Simulation summary

spin-polarized r2SCAN+rVV10 on geometries relaxed without spin run on RuAl(110)/Pca2_1-Hf0.5Zr0.5O2(001)/RuAl(110) heterostructure under short-circuit boundary conditions, 8 cation planes thick, ordered alloy, CsCl-type RuAl strained to fit the film, abrupt single-domain model, polarization counted from cubic fluorite, with 1 O removed for each outermost cation at its top interface, polarized away from the top interface (remark: not checked against measurements; includes any change in the interface's reconstruction) finished: relative formation energy ΔE_f (stoichiometric interface as zero, O2 reservoir at 0 K, uncorrected) = 3.92 eV per O removed
LDA on r2SCAN+rVV10 geometries run on short-circuited TaN(111)/Pca2_1-Hf0.5Zr0.5O2(001)/TaN(111) heterostructure with each electrode terminated by its Ta plane, 8 cation planes thick, ordered alloy, rock-salt TaN strained to fit the film, abrupt single-domain model, polarization counted from cubic fluorite, with 1 O removed for each outermost cation at its top interface, polarized away from the top interface (remark: not checked against measurements; an electrode reconstructed in the reference capacitor; includes any change in the interface's reconstruction) finished: relative formation energy ΔE_f (stoichiometric interface as zero, O2 reservoir at 0 K, uncorrected) = 5.20 eV per O removed